DFT results

formula; symmetry; functional; remark; ΔEf [eV atom⁻¹]
ordered Ba0.5Sr0.5ZrO3; Amm2, orthorhombic; DFT-PBEsol; -; -3.4
Mo3ReTe8; Pmm2, orthorhombic; TPSS; doubtful: it includes the strain energy of another functional's geometry; -0.2
Hf2Ti5IrSi8; Pm, monoclinic; r²SCAN+SOC; doubtful: it includes the strain energy of another functional's geometry; -0.7
CdMnTe2; Pmmm, orthorhombic; LAK; doubtful: it includes the strain energy of another functional's geometry; -0.3
GeSSe; C2, monoclinic; DFT-r2SCAN; -; -0.2
ZrNbB4; P6/mmm, hexagonal; WC; -; -1.0
HfMoN2; P-6m2, hexagonal; DFT-PBE; -; -0.9
ScPb2NbO6; Pmm2, orthorhombic; DFT-r2SCAN; doubtful: it includes the strain energy of another functional's geometry; -2.5
ordered Ta0.5Nb0.5Sb; Cm, monoclinic; DFT-PBE; -; 0.0
InNO4; P3221, trigonal; SevenNet-l3i5 (machine-learned potential); -; -0.5
HfZr4NbN6; Cm, monoclinic; DFT-PBEsol; -; -1.8
ordered In0.5Ga0.5As0.5Sb0.5; Pmm2, orthorhombic; DFT-PBE; -; -0.2
CdGe2I6; P-3m1, trigonal; DFT (LDA); -; -0.8
VSSe; P-6m2, hexagonal; PBE+D3(BJ); -; -0.8
IrIn6Sn2O8; Fm-3m, cubic; SevenNet-0 (machine-learned potential); -; -1.3
Na3TaNb2O9; Cm; SevenNet-0 (machine-learned potential); doubtful; -2.5